First-principles data

r²SCAN+rVV10 predicts that Ir2Ni (P-3m1) (+2% uniaxial strain parallel to [11-20]) has a total magnetic moment per atom of 0.18 μB/atom.
r²SCAN gives Cs2MoOF5 (I4mm) a total magnetic moment per atom of 0.11 μB/atom.
GGA-PBEsol predicts that GdSeF (P4/nmm) has a total magnetic moment per atom of 2.33 μB/atom.
MVS predicts that Pb2CrO4 (I4/mmm) has a total magnetic moment per atom of 0.29 μB/atom.
r²SCAN+SOC gives Heusler Ru2MnGa (Fm-3m) (remark: not the ground state) a total magnetic moment per atom of 0.55 μB/atom.
LDA gives TiIn6 (Fm-3m) (at the lattice parameters of ZrIn6) (remark: doubtful) a total magnetic moment per atom of 0.00 μB/atom.
optB88-vdW predicts that LaCo5Al2 (I4/mmm) has a total magnetic moment per atom of 0.30 μB/atom.
HSE gives MnAu5 (P-62m) (under +6.75% shear between [0001] and [1-100]) a total magnetic moment per atom of 0.79 μB/atom.
r²SCAN predicts that PbRuF6 (R-3) (at the lattice parameters of PbMnF6) has a total magnetic moment per atom of 0.25 μB/atom.
LDA gives VSn2S5Se (P3m1) a total magnetic moment per atom of 0.11 μB/atom.
LDA predicts that CrSn4 (Im-3m) (at the lattice parameters of CrAl4) has a total magnetic moment per atom of 0.32 μB/atom.
r²SCAN+rVV10 gives Ni8Ga (I4/mmm) a total magnetic moment per atom of 0.47 μB/atom.
OFR2 predicts that Fe6SiGe2 (P-62m) has a total magnetic moment per atom of 1.38 μB/atom.
AM05 predicts that Ta2Mn2Ir3Rh (Fmmm) has a total magnetic moment per atom of 0.71 μB/atom.
AM05 predicts that Ga2FeAsS3 (Cm) (at the lattice parameters of Ga2AlAsS3) has a total magnetic moment per atom of 0.62 μB/atom.
HSE gives Ag2FeInO4 (C2/m) a total magnetic moment per atom of 0.00 μB/atom.
DD-RSH-CAM predicts that MnTiF6 (Fm-3m) (+2% uniaxial strain parallel to [111]) has a total magnetic moment per atom of 0.62 μB/atom.
AM05+U gives La2MnO4 (I4/mmm) a total magnetic moment per atom of 0.00 μB/atom.
HSE gives AgCr2BiCl8 (I422) (remark: not the ground state) a total magnetic moment per atom of 0.67 μB/atom.
GGA-PBEsol gives La2CrMoO8 (C2) (+2% uniaxial strain parallel to [001]) a total magnetic moment per atom of 0.17 μB/atom.
AM05 predicts that MnPtNi2 (I-4m2) has a total magnetic moment per atom of 1.03 μB/atom.
rVV10 gives WVMo2S8 (P-6m2) a total magnetic moment per atom of 0.07 μB/atom.
r²SCAN+rVV10 gives VMnIrNi (Pmmm) (remark: doubtful) a total magnetic moment per atom of 0.59 μB/atom.
WC predicts that Fe2BC (Amm2) has a total magnetic moment per atom of 0.57 μB/atom.
HSE gives NiCo2Sn2 (P-6m2) (remark: not the ground state) a total magnetic moment per atom of 0.75 μB/atom.
PBE0 predicts that MnPtS4 (P-1) has a total magnetic moment per atom of 0.00 μB/atom.
r²SCAN predicts that Tl2VF6 (Fm-3m) (+1.6% uniaxial strain along [111]) has a total magnetic moment per atom of 0.11 μB/atom.
GGA-PBEsol gives tulameenite (FePt2Cu) a total magnetic moment per atom of 0.86 μB/atom.
HISS gives CdMn4Se4Te (Cm) (remark: not the ground state) a total magnetic moment per atom of 2.00 μB/atom.
HSE gives W3CrSi2C6 (P3m1) a total magnetic moment per atom of 0.21 μB/atom.
LDA gives CrNi2PtN (P4/mmm) a total magnetic moment per atom of 0.42 μB/atom.
PBEsol+U+SOC predicts that BaMn2P2 (P-3m1) has a total magnetic moment per atom of 0.71 μB/atom.